Calculations on Cs6Li6Fe6AsS11 (P1) with PBEsol yield a largest spin moment on one atom of 3.145 μB. Calculations on the (100) surface of FePdNi (I4mm) (3.9 Å film) with PBEsol (remark: doubtful: the result may have an error that comes from the set-up or the analysis) yield a largest spin moment on one atom of 2.959 μB. With MS-PBEl, we obtain for a neutral missing In atom (site 4 of 7) in In7P3As4 (R3m) (42 atoms per supercell) a largest spin moment on one atom of 0.272 μB. Calculations on the (11-20) FrRuF6 surface (R-3m) (film thickness 12.2 Å) with PBEsol yield a largest spin moment on one atom of 1.720 μB. Calculations on Cu2NiSiO5 (C2/m) with r2SCAN yield a largest spin moment on one atom of 1.699 μB. Calculations on a neutral missing W atom in WMn2Si (P4/mmm) (32 atoms per supercell) with PBEsol yield a largest spin moment on one atom of 0.657 μB. With HISS, we obtain for a (100) slab of BaTiNiAs2 (with a thickness of about 12 Å) a largest spin moment on one atom of 0.885 μB. With r²SCAN+SOC, we obtain for the (101) Ru2CoAl3 surface (P4/mmm) (film thickness 8.4 Å) a largest spin moment on one atom of 1.205 μB and a largest orbital moment on one atom, in size of 0.057 μB. Calculations on a neutral missing Al atom (site 2 of 2) in montebrasite (LiHAlPO5) (36 atoms per supercell) with PBEsol (remark: doubtful: differences from other cells or methods may come from unequal k-meshes, smearings or other settings) yield a largest spin moment on one atom of 0.272 μB. With r²SCAN+rVV10, we obtain for ZnMnAsO (P4/nmm) a largest spin moment on one atom of 3.869 μB. With r²SCAN+rVV10, we obtain for P substituting for Te in Sr2OTe (P4/nmm) (1 in 8) (remark: doubtful: differences from other cells or methods may come from unequal k-meshes, smearings or other settings) a largest spin moment on one atom of 0.668 μB. With HSE06, we obtain for the (100) NaMn3O6 surface (C2/m) (film thickness 9.4 Å) a largest spin moment on one atom of 3.380 μB. With EV93, we obtain for MnBiVO5 (P-1) a largest spin moment on one atom of 4.454 μB. Calculations on a neutral Al interstitial in Sr4MoAlO8 (Cmmm) (28-atom cell) with MGGAC (remark: doubtful: differences from other cells or methods may come from unequal k-meshes, smearings or other settings) yield a largest spin moment on one atom of 2.009 μB. Calculations on CaCoF4 (I41/a) with PBEsol+U yield a largest spin moment on one atom of 2.740 μB. Calculations on a (001) film of AgFeO2 (about 10 Å thick (on the ordered crystal's own axes), with Cu for the outermost Ag) with HISS yield a largest spin moment on one atom of 4.049 μB.